Computed values

Compound	Symmetry	Case	Theory	Result
monoclinic Bi2LaO4Cl	C2/c, No. 15	-	PBE	magnetic moment per atom 0.00 Bohr magnetons per atom
trigonal Sc2O2S	P-3m1, No. 164	-	diffusion Monte Carlo on cohesion (with LDA's fixed nodes)	cohesive energy E_coh from diffusion quantum Monte Carlo 6.59 eV per atom
orthorhombic ScRbCsF5	Pmmm, No. 47	-	r2SCAN	calculated band gap Eg 7.25 eV
cubic BiAgTe2	Fd-3m, No. 227	element: Ag	PBEsol, harmonic	Ag RMS thermal displacement per Cartesian direction at 298 K from PBEsol 0.144 Å
KCrCl3	P2/m	-	r2SCAN+rVV10	density 2.18 g/cc; E_hull (compound itself excluded from the hull) 104 meV/atom; E_coh 3.44 eV per atom
orthorhombic EuB2O3F2	Pnc2, No. 30	-	r2SCAN+rVV10	atomic volume 9.5 A^3/atom
CrAs2O7	P1	-	r2SCAN+U	maximum local moment m_max 1.72 μ_B; saturation magnetisation μ_0M_s 0.20 T; min(E_non-FM) − EFM 3 meV per magnetic atom
tetragonal Ni2KTe2	I4/mmm, No. 139	-	LDA	atomic volume 21.8 A^3/atom
Fe2NiPd	I-4m2	-	r2SCAN	magnetic moment per atom 1.82 Bohr magnetons per atom
monoclinic La2Ca3O6	C2/m, No. 12	-	r2SCAN	magnetic moment per atom 0.00 Bohr magnetons per atom
monoclinic AgTe2Br	C2, No. 5	-	r2SCAN+rVV10	magnetic moment per atom 0.00 Bohr magnetons per atom
LuB3O6	Cc	-	PBE	E_f -2.57 eV per atom